First-principles data

According to r²SCAN+rVV10, a Ta atom (in C12H29N3Ta; bonded to 3 N, and to 2 O of the surface) of the adsorbed product of the step O-H* + Ta(NtBu)(NEt2)3 → O-Ta(NtBu)(NEt2)2* + HNEt2 on hydroxylated hexagonal La2O3(0001), with 10.0 OH per nm² (coverage 0.83 per nm²) (remark: one of several forms of this termination; the surface is metastable, as it has a lower form; the product may have lower forms) has a shortest Ta–N bond of 1.81 Å, a longest Ta–N bond of 2.09 Å, a shortest Ta–O bond length to the surface of 1.92 Å, a longest adsorbate–surface Ta–O bond of 2.23 Å and a vertical position with respect to the top non-H surface atom prior to adsorption of 1.5 Å.
According to r²SCAN+rVV10, a surface Ta atom (bonded to 5 N, and to Cl of the adsorbate; 0.6 Å below the adsorbate-free surface's top heavy atom; one of 5 alike) beside intact adsorbed Si2Cl6 on adsorbate-free cubic-phase TaN(100) with structural distortion (at a coverage of 0.65/nm²) (remark: the thin slab distorts; the surface is metastable, as it has a lower form; partly dissociated, with a bond stretched by over 18%) has a shortest Ta–N bond of 2.19 Å, a longest Ta–N bond of 2.30 Å and a Ta(surface)-Cl(adsorbate) bond distance of 2.59 Å.